Relaxed structures from a DFT study of Ru(acac)3 adsorbed on Ru(0001) precovered with 15.7 Zn per nm²

They can include metastable forms and reference structures, such as a clean host or a free molecule. Learned potentials proposed many of the starting structures, and made any amorphous part.

A slab (C15H21O6Ru101Zn25), relaxed in rev-vdW-DF2 with the first 50 atoms held:
168
Lattice="13.5531 0 0 -6.7765 11.7373 0 0 0 30" pbc="T T F"
Ru 0 1.565 6
Ru 2.711 1.565 6
Ru 5.421 1.565 6
Ru 8.132 1.565 6
Ru 10.842 1.565 6
Ru -1.355 3.912 6
Ru 1.355 3.912 6
Ru 4.066 3.912 6
Ru 6.777 3.912 6
Ru 9.487 3.912 6
Ru -2.711 6.26 6
Ru 0 6.26 6
Ru 2.711 6.26 6
Ru 5.421 6.26 6
Ru 8.132 6.26 6
Ru -4.066 8.607 6
Ru -1.355 8.607 6
Ru 1.355 8.607 6
Ru 4.066 8.607 6
Ru 6.776 8.607 6
Ru -5.421 10.955 6
Ru -2.711 10.955 6
Ru 0 10.955 6
Ru 2.711 10.955 6
Ru 5.421 10.955 6
Ru 1.355 0.782 8.138
Ru 4.066 0.782 8.138
Ru 6.777 0.782 8.138
Ru 9.487 0.782 8.138
Ru 12.198 0.782 8.138
Ru 0 3.13 8.138
Ru 2.711 3.13 8.138
Ru 5.421 3.13 8.138
Ru 8.132 3.13 8.138
Ru 10.843 3.13 8.138
Ru -1.355 5.477 8.138
Ru 1.355 5.477 8.138
Ru 4.066 5.477 8.138
Ru 6.777 5.477 8.138
Ru 9.487 5.477 8.138
Ru -2.711 7.825 8.138
Ru 0 7.825 8.138
Ru 2.711 7.825 8.138
Ru 5.421 7.825 8.138
Ru 8.132 7.825 8.138
Ru -4.066 10.172 8.138
Ru -1.355 10.172 8.138
Ru 1.355 10.172 8.138
Ru 4.066 10.172 8.138
Ru 6.777 10.172 8.138
Ru -0.001 1.565 10.264
Ru 2.71 1.566 10.264
Ru 5.421 1.566 10.264
Ru 8.131 1.566 10.265
Ru 10.842 1.565 10.263
Ru -1.356 3.912 10.263
Ru 1.355 3.913 10.264
Ru 4.065 3.913 10.264
Ru 6.776 3.912 10.265
Ru 9.486 3.912 10.264
Ru -2.711 6.26 10.262
Ru 0 6.26 10.262
Ru 2.71 6.26 10.263
Ru 5.42 6.26 10.264
Ru 8.131 6.259 10.263
Ru -4.067 8.608 10.261
Ru -1.356 8.607 10.262
Ru 1.355 8.608 10.262
Ru 4.065 8.608 10.264
Ru 6.775 8.608 10.261
Ru -5.423 10.956 10.262
Ru -2.711 10.956 10.263
Ru 0 10.956 10.263
Ru 2.71 10.956 10.263
Ru 5.42 10.956 10.263
Ru 1.355 0.783 12.363
Ru 4.065 0.786 12.361
Ru 6.778 0.783 12.363
Ru 9.489 0.781 12.363
Ru 12.199 0.782 12.363
Ru 0.001 3.129 12.364
Ru 2.71 3.129 12.365
Ru 5.421 3.13 12.365
Ru 8.133 3.129 12.365
Ru 10.844 3.129 12.364
Ru -1.353 5.476 12.361
Ru 1.356 5.477 12.363
Ru 4.065 5.477 12.362
Ru 6.774 5.475 12.361
Ru 9.491 5.475 12.36
Ru -2.709 7.824 12.357
Ru 0.002 7.823 12.36
Ru 2.711 7.824 12.364
Ru 5.421 7.826 12.361
Ru 8.131 7.828 12.357
Ru -4.069 10.171 12.357
Ru -1.352 10.169 12.359
Ru 1.359 10.171 12.36
Ru 4.067 10.172 12.363
Ru 6.776 10.173 12.36
Zn -2.704 6.259 14.549
Zn 8.131 6.261 14.518
Zn -4.067 8.607 14.545
Zn -1.353 8.6 14.548
Zn -2.714 10.954 14.517
Zn 0.008 10.953 14.547
Zn 0 1.566 14.56
Zn 2.711 1.569 14.566
Zn 5.426 1.568 14.558
Zn 8.135 1.563 14.561
Zn 10.845 1.563 14.558
Zn -1.355 3.912 14.559
Zn 1.354 3.913 14.559
Zn 4.064 3.914 14.561
Zn 6.773 3.91 14.563
Zn 9.49 3.906 14.561
Zn 0.001 6.258 14.558
Zn 2.709 6.259 14.558
Zn 5.414 6.261 14.552
Zn 1.355 8.607 14.556
Zn 4.065 8.608 14.557
Zn 6.775 8.613 14.552
Zn -5.426 10.955 14.552
Zn 2.712 10.955 14.559
Zn 5.421 10.956 14.558
H 7.559 6.341 17.186
H -1.765 10.732 17.205
H -3.542 10.938 17.436
H 9.332 6.164 17.459
C 8.333 5.959 17.867
C -2.549 11.127 17.867
H 10.308 0.737 18.194
C 4.467 0.842 18.164
O 5.697 1.204 18.194
H 2.378 1.289 18.192
O 6.881 4.131 18.185
H 10.2 4.074 18.201
C 8.109 4.504 18.162
H 2.297 4.633 18.195
C 3.368 1.685 18.424
C 9.213 3.67 18.428
H 1.289 3.272 18.75
H 11.303 2.098 18.773
H 8.226 6.511 18.817
H -2.476 10.576 18.821
C 9.159 2.368 18.948
C 3.429 2.986 18.945
C 10.396 1.513 18.972
C 2.197 3.849 18.964
O 8.104 1.804 19.429
O 4.485 3.541 19.43
Ru 6.293 2.67 19.452
H 10.484 0.998 19.939
H 2.103 4.354 19.935
O 5.684 1.349 20.82
O 6.911 3.995 20.812
C 5.775 1.533 22.089
C 6.836 3.81 22.083
H 8.427 5.129 22.645
H 4.176 0.241 22.683
C 6.312 2.671 22.715
H 6.82 5.872 22.662
H -1.009 11.205 22.654
C 5.24 0.395 22.918
C 7.372 4.952 22.906
H 6.319 2.671 23.804
H 5.347 0.579 23.993
H 7.295 4.759 23.982

A slab (C15H21O6Ru101Zn25, net moment 1.1 μB), relaxed in rev-vdW-DF2 with the first 50 atoms held:
168
Lattice="13.5531 0 0 -6.7765 11.7373 0 0 0 30" pbc="T T F"
Ru 0 1.565 6
Ru 2.711 1.565 6
Ru 5.421 1.565 6
Ru 8.132 1.565 6
Ru 10.842 1.565 6
Ru -1.355 3.912 6
Ru 1.355 3.912 6
Ru 4.066 3.912 6
Ru 6.777 3.912 6
Ru 9.487 3.912 6
Ru -2.711 6.26 6
Ru 0 6.26 6
Ru 2.711 6.26 6
Ru 5.421 6.26 6
Ru 8.132 6.26 6
Ru -4.066 8.607 6
Ru -1.355 8.607 6
Ru 1.355 8.607 6
Ru 4.066 8.607 6
Ru 6.776 8.607 6
Ru -5.421 10.955 6
Ru -2.711 10.955 6
Ru 0 10.955 6
Ru 2.711 10.955 6
Ru 5.421 10.955 6
Ru 1.355 0.782 8.138
Ru 4.066 0.782 8.138
Ru 6.777 0.782 8.138
Ru 9.487 0.782 8.138
Ru 12.198 0.782 8.138
Ru 0 3.13 8.138
Ru 2.711 3.13 8.138
Ru 5.421 3.13 8.138
Ru 8.132 3.13 8.138
Ru 10.843 3.13 8.138
Ru -1.355 5.477 8.138
Ru 1.355 5.477 8.138
Ru 4.066 5.477 8.138
Ru 6.777 5.477 8.138
Ru 9.487 5.477 8.138
Ru -2.711 7.825 8.138
Ru 0 7.825 8.138
Ru 2.711 7.825 8.138
Ru 5.421 7.825 8.138
Ru 8.132 7.825 8.138
Ru -4.066 10.172 8.138
Ru -1.355 10.172 8.138
Ru 1.355 10.172 8.138
Ru 4.066 10.172 8.138
Ru 6.777 10.172 8.138
Ru -0.001 1.566 10.262
Ru 2.71 1.566 10.263
Ru 5.421 1.565 10.263
Ru 8.131 1.565 10.264
Ru 10.841 1.565 10.263
Ru -1.356 3.913 10.263
Ru 1.355 3.913 10.262
Ru 4.065 3.913 10.263
Ru 6.776 3.913 10.263
Ru 9.486 3.913 10.263
Ru -2.712 6.26 10.262
Ru -0.001 6.261 10.263
Ru 2.71 6.261 10.263
Ru 5.42 6.261 10.263
Ru 8.131 6.26 10.263
Ru -4.067 8.608 10.262
Ru -1.356 8.608 10.263
Ru 1.355 8.608 10.264
Ru 4.065 8.608 10.263
Ru 6.776 8.608 10.263
Ru -5.422 10.955 10.262
Ru -2.711 10.955 10.262
Ru -0.001 10.955 10.263
Ru 2.709 10.955 10.264
Ru 5.42 10.955 10.263
Ru 1.357 0.782 12.361
Ru 4.064 0.782 12.359
Ru 6.778 0.781 12.363
Ru 9.488 0.782 12.363
Ru 12.198 0.784 12.361
Ru 0 3.131 12.361
Ru 2.711 3.129 12.362
Ru 5.421 3.131 12.361
Ru 8.133 3.13 12.362
Ru 10.843 3.13 12.362
Ru -1.355 5.477 12.362
Ru 1.356 5.477 12.361
Ru 4.066 5.478 12.362
Ru 6.777 5.478 12.362
Ru 9.487 5.477 12.362
Ru -2.712 7.824 12.36
Ru 0.001 7.824 12.361
Ru 2.711 7.824 12.362
Ru 5.422 7.824 12.362
Ru 8.133 7.825 12.362
Ru -4.066 10.172 12.36
Ru -1.355 10.174 12.362
Ru 1.356 10.173 12.364
Ru 4.064 10.171 12.362
Ru 6.779 10.171 12.361
Zn 5.417 1.565 14.541
Zn -1.359 8.608 14.54
Zn 5.42 10.954 14.538
Zn 0.001 1.568 14.551
Zn 2.71 1.565 14.557
Zn 8.134 1.565 14.555
Zn 10.841 1.567 14.555
Zn -1.356 3.912 14.556
Zn 1.355 3.913 14.556
Zn 4.065 3.914 14.554
Zn 6.777 3.915 14.551
Zn 9.486 3.913 14.557
Zn -2.712 6.26 14.554
Zn 0 6.259 14.552
Zn 2.709 6.261 14.556
Zn 5.421 6.26 14.556
Zn 8.132 6.261 14.556
Zn -4.067 8.609 14.556
Zn 1.357 8.608 14.553
Zn 4.065 8.607 14.557
Zn 6.777 8.607 14.554
Zn -5.419 10.955 14.554
Zn -2.715 10.956 14.553
Zn 0 10.956 14.566
Zn 2.708 10.956 14.563
H 12.388 0.115 17.355
H 5.189 1.658 17.599
H -0.065 7.926 17.636
H -1.652 8.756 17.64
H 6.768 2.499 17.702
H -1.54 11.076 17.807
H 5.674 10.162 17.886
C 6.06 1.85 18.239
C -0.748 8.554 18.229
C 5.765 11.201 18.233
C -0.6 11.067 18.358
H 6.778 11.38 18.615
C 6.748 0.584 18.664
C -0.047 9.813 18.651
O 3.551 11.015 19.003
H 5.732 2.4 19.136
H -1.022 7.974 19.125
O 7.85 0.756 19.295
O 1.063 9.616 19.28
C 4.709 11.494 19.261
Ru 2.015 11.038 20.307
C 11.809 0.559 20.376
H 12.836 0.917 20.437
O 2.979 9.594 21.287
C 10.925 1 21.364
O 9.68 0.672 21.461
O 0.465 11.066 21.565
H 3.51 7.115 22.055
H -1.089 2.174 22.345
H 10.827 2.896 22.348
C 2.492 8.979 22.306
C 11.393 1.956 22.428
C 0.337 10.253 22.553
H -1.798 10.344 22.675
C 3.366 7.874 22.838
C 1.26 9.259 22.921
H 4.36 8.276 23.084
C -0.931 10.435 23.345
H 11.18 1.534 23.421
H 2.937 7.398 23.727
H 0.996 8.647 23.782
H -0.955 11.45 23.769
H -1.021 9.704 24.156

A slab (C15H21O6Ru101Zn25, net moment 0.8 μB), relaxed in rev-vdW-DF2 with the first 50 atoms held:
168
Lattice="13.5531 0 0 -6.7765 11.7373 0 0 0 30" pbc="T T F"
Ru 0 1.565 6
Ru 2.711 1.565 6
Ru 5.421 1.565 6
Ru 8.132 1.565 6
Ru 10.842 1.565 6
Ru -1.355 3.912 6
Ru 1.355 3.912 6
Ru 4.066 3.912 6
Ru 6.777 3.912 6
Ru 9.487 3.912 6
Ru -2.711 6.26 6
Ru 0 6.26 6
Ru 2.711 6.26 6
Ru 5.421 6.26 6
Ru 8.132 6.26 6
Ru -4.066 8.607 6
Ru -1.355 8.607 6
Ru 1.355 8.607 6
Ru 4.066 8.607 6
Ru 6.776 8.607 6
Ru -5.421 10.955 6
Ru -2.711 10.955 6
Ru 0 10.955 6
Ru 2.711 10.955 6
Ru 5.421 10.955 6
Ru 1.355 0.782 8.138
Ru 4.066 0.782 8.138
Ru 6.777 0.782 8.138
Ru 9.487 0.782 8.138
Ru 12.198 0.782 8.138
Ru 0 3.13 8.138
Ru 2.711 3.13 8.138
Ru 5.421 3.13 8.138
Ru 8.132 3.13 8.138
Ru 10.843 3.13 8.138
Ru -1.355 5.477 8.138
Ru 1.355 5.477 8.138
Ru 4.066 5.477 8.138
Ru 6.777 5.477 8.138
Ru 9.487 5.477 8.138
Ru -2.711 7.825 8.138
Ru 0 7.825 8.138
Ru 2.711 7.825 8.138
Ru 5.421 7.825 8.138
Ru 8.132 7.825 8.138
Ru -4.066 10.172 8.138
Ru -1.355 10.172 8.138
Ru 1.355 10.172 8.138
Ru 4.066 10.172 8.138
Ru 6.777 10.172 8.138
Ru 0 1.563 10.265
Ru 2.711 1.566 10.26
Ru 5.421 1.567 10.255
Ru 8.132 1.565 10.257
Ru 10.842 1.564 10.264
Ru -1.355 3.918 10.265
Ru 1.357 3.914 10.264
Ru 4.068 3.914 10.259
Ru 6.776 3.911 10.252
Ru 9.486 3.913 10.259
Ru -2.707 6.262 10.27
Ru 0 6.262 10.282
Ru 2.71 6.259 10.269
Ru 5.418 6.259 10.262
Ru 8.133 6.258 10.256
Ru -4.063 8.607 10.261
Ru -1.351 8.604 10.278
Ru 1.354 8.605 10.275
Ru 4.06 8.606 10.268
Ru 6.774 8.607 10.264
Ru -5.423 10.956 10.261
Ru -2.708 10.955 10.258
Ru -0.002 10.954 10.262
Ru 2.708 10.954 10.262
Ru 5.419 10.956 10.255
Ru 0.003 3.115 12.35
Ru 2.724 3.116 12.346
Ru 8.124 3.125 12.348
Ru 10.836 3.119 12.35
Ru 6.782 5.467 12.343
Ru 8.119 7.824 12.34
Ru -4.072 10.185 12.344
Ru 1.357 0.781 12.358
Ru 4.069 0.789 12.351
Ru 6.778 0.793 12.35
Ru 9.485 0.782 12.361
Ru 12.198 0.783 12.359
Ru 5.43 3.125 12.354
Ru -1.359 5.473 12.391
Ru 1.362 5.471 12.39
Ru 4.069 5.471 12.366
Ru 9.491 5.479 12.368
Ru -2.711 7.827 12.391
Ru -0.016 7.822 12.419
Ru 2.719 7.823 12.37
Ru 5.425 7.83 12.355
Ru -1.358 10.177 12.369
Ru 1.36 10.185 12.35
Ru 4.065 10.179 12.355
Ru 6.778 10.172 12.358
Zn -1.355 3.803 14.507
Zn 1.39 3.824 14.511
Zn 4.086 3.876 14.533
Zn 9.46 3.881 14.517
Zn 5.456 6.255 14.496
Zn 8.114 6.261 14.528
Zn 4.085 8.639 14.543
Zn -4.154 8.65 14.489
Zn 1.398 8.668 14.531
Zn -2.737 10.992 14.529
Zn 0.021 11.006 14.521
Zn 0.005 1.532 14.567
Zn 2.72 1.547 14.562
Zn 10.832 1.54 14.564
Zn 5.428 1.566 14.558
Zn 8.129 1.573 14.56
Zn 6.78 3.907 14.552
Zn 0.083 6.224 14.571
Zn -2.736 6.253 14.566
Zn 2.757 6.262 14.583
Zn 6.761 8.616 14.56
Zn -1.37 8.685 14.611
Zn -5.434 10.965 14.566
Zn 2.718 10.969 14.565
Zn 5.42 10.957 14.56
O -0.569 5.892 16.463
C -1.872 6.453 16.553
C -1.833 7.902 16.835
H 4.924 6.687 16.932
H -2.812 8.383 16.939
H 10.672 4.59 17.04
O 2.455 6.144 17.048
H 9.692 6.05 17.318
C -2.846 5.631 17.396
C -0.758 8.642 17.377
H -0.152 10.711 17.42
H -1.928 10.478 17.457
H 5.515 5.102 17.551
C 3.352 5.348 17.565
O 0.44 8.191 17.619
C 4.749 5.883 17.66
H 1.114 1.645 17.839
C -0.966 10.072 17.799
C 3.073 4.073 18.071
Ru 0.686 6.246 18.091
H 3.93 3.419 18.243
C 1.808 3.571 18.427
H -2.54 5.633 18.451
O 0.756 4.3 18.574
C 1.619 2.108 18.705
H 4.85 6.335 18.663
H 2.576 1.591 18.852
H -0.922 10.114 18.9
O -0.854 6.46 19.347
O 2.005 6.735 19.527
H 0.97 1.966 19.58
C -0.762 6.76 20.596
C 1.718 7.011 20.748
H -2.75 7.539 20.8
H 3.459 8.183 21.172
H -2.58 5.839 21.262
C -2.088 6.823 21.31
C 0.424 7.027 21.292
H 3.597 6.476 21.627
C 2.91 7.336 21.609
H 0.332 7.279 22.347
H -1.977 7.117 22.36
H 2.622 7.585 22.637

A slab (C15H21O6Ru101Zn25), relaxed in rev-vdW-DF2 with the first 50 atoms held:
168
Lattice="13.5531 0 0 -6.7765 11.7373 0 0 0 30" pbc="T T F"
Ru 0 1.565 6
Ru 2.711 1.565 6
Ru 5.421 1.565 6
Ru 8.132 1.565 6
Ru 10.842 1.565 6
Ru -1.355 3.912 6
Ru 1.355 3.912 6
Ru 4.066 3.912 6
Ru 6.777 3.912 6
Ru 9.487 3.912 6
Ru -2.711 6.26 6
Ru 0 6.26 6
Ru 2.711 6.26 6
Ru 5.421 6.26 6
Ru 8.132 6.26 6
Ru -4.066 8.607 6
Ru -1.355 8.607 6
Ru 1.355 8.607 6
Ru 4.066 8.607 6
Ru 6.776 8.607 6
Ru -5.421 10.955 6
Ru -2.711 10.955 6
Ru 0 10.955 6
Ru 2.711 10.955 6
Ru 5.421 10.955 6
Ru 1.355 0.782 8.138
Ru 4.066 0.782 8.138
Ru 6.777 0.782 8.138
Ru 9.487 0.782 8.138
Ru 12.198 0.782 8.138
Ru 0 3.13 8.138
Ru 2.711 3.13 8.138
Ru 5.421 3.13 8.138
Ru 8.132 3.13 8.138
Ru 10.843 3.13 8.138
Ru -1.355 5.477 8.138
Ru 1.355 5.477 8.138
Ru 4.066 5.477 8.138
Ru 6.777 5.477 8.138
Ru 9.487 5.477 8.138
Ru -2.711 7.825 8.138
Ru 0 7.825 8.138
Ru 2.711 7.825 8.138
Ru 5.421 7.825 8.138
Ru 8.132 7.825 8.138
Ru -4.066 10.172 8.138
Ru -1.355 10.172 8.138
Ru 1.355 10.172 8.138
Ru 4.066 10.172 8.138
Ru 6.777 10.172 8.138
Ru -0.001 1.566 10.263
Ru 2.709 1.565 10.263
Ru 5.42 1.565 10.262
Ru 8.131 1.565 10.264
Ru 10.842 1.565 10.263
Ru -1.356 3.913 10.263
Ru 1.354 3.913 10.263
Ru 4.065 3.913 10.262
Ru 6.776 3.913 10.262
Ru 9.487 3.913 10.264
Ru -2.712 6.26 10.264
Ru -0.001 6.261 10.263
Ru 2.71 6.261 10.262
Ru 5.42 6.261 10.263
Ru 8.131 6.261 10.262
Ru -4.067 8.608 10.262
Ru -1.356 8.608 10.263
Ru 1.354 8.608 10.262
Ru 4.065 8.608 10.262
Ru 6.776 8.608 10.263
Ru -5.422 10.956 10.263
Ru -2.711 10.955 10.263
Ru -0.001 10.955 10.264
Ru 2.71 10.956 10.263
Ru 5.42 10.956 10.264
Ru 1.356 0.783 12.362
Ru 4.066 0.782 12.362
Ru 6.776 0.782 12.362
Ru 9.488 0.782 12.362
Ru 12.198 0.783 12.364
Ru -0.001 3.129 12.363
Ru 2.713 3.129 12.359
Ru 5.42 3.129 12.359
Ru 8.133 3.129 12.362
Ru 10.843 3.129 12.362
Ru -1.356 5.478 12.361
Ru 1.356 5.479 12.361
Ru 4.067 5.477 12.361
Ru 6.777 5.479 12.36
Ru 9.488 5.478 12.362
Ru -2.711 7.825 12.364
Ru 0 7.826 12.361
Ru 2.712 7.825 12.361
Ru 5.422 7.825 12.362
Ru 8.132 7.825 12.361
Ru -4.065 10.172 12.362
Ru -1.355 10.172 12.363
Ru 1.356 10.172 12.363
Ru 4.065 10.171 12.361
Ru 6.778 10.171 12.362
Zn 1.358 3.912 14.537
Zn 6.771 3.914 14.537
Zn -0.002 6.263 14.55
Zn 5.419 10.954 14.546
Zn -0.002 1.567 14.562
Zn 2.712 1.565 14.556
Zn 5.419 1.566 14.555
Zn 8.132 1.562 14.552
Zn 10.84 1.566 14.56
Zn -1.357 3.915 14.556
Zn 4.066 3.913 14.555
Zn 9.492 3.913 14.553
Zn -2.711 6.26 14.56
Zn 2.712 6.263 14.552
Zn 5.42 6.261 14.556
Zn 8.132 6.263 14.552
Zn -4.068 8.609 14.556
Zn -1.356 8.608 14.555
Zn 1.355 8.607 14.555
Zn 4.066 8.608 14.555
Zn 6.777 8.607 14.556
Zn -5.42 10.956 14.553
Zn -2.712 10.956 14.556
Zn -0.001 10.955 14.555
Zn 2.711 10.955 14.557
H 7.701 3.663 17.267
H 1.641 3.875 17.5
H 0.504 5.255 17.662
H 5.102 11.059 17.676
H 0.794 1.717 17.814
H 6.879 11.236 17.767
H 6.871 5.045 18.062
C 7.388 4.09 18.229
C 0.919 4.369 18.164
C -0.091 2.062 18.349
C 5.939 11.391 18.311
C -0.191 3.448 18.589
C 12.513 1.091 18.703
H 6.671 3.384 18.683
O 9.509 3.37 18.949
C 8.579 4.231 19.136
H 1.45 4.722 19.063
O -1.175 4.027 19.171
H 5.928 10.759 19.213
O 11.428 1.315 19.361
C 8.59 5.252 20.107
H 7.751 5.947 20.092
Ru 11.004 3.051 20.258
C 9.59 5.486 21.058
O 10.631 4.75 21.247
O 9.637 2.104 21.358
O -1.065 2.698 21.547
H 8.581 7.25 21.82
H -3.188 7.352 21.756
C 9.511 6.688 21.96
H 8.318 0.056 22.396
C 9.897 1.497 22.461
C 12.351 2.02 22.63
H 0.846 1.423 22.815
H 9.594 6.369 23.009
C 8.711 0.815 23.088
C 11.155 1.437 23.084
H 7.908 1.549 23.252
C 0.062 1.877 23.438
H 0.422 2.874 23.733
H 8.963 0.337 24.042
H 11.208 0.887 24.023
H -0.087 1.267 24.336
